{"compound": "FeMnNi₂", "space_group": "Pmma", "system": "2 + 2 superlattice", "method": "DFT-PBEsol", "remark": "not the ground state", "mean distance from Mn to its 12 nearest neighbours [Å]": 2.459}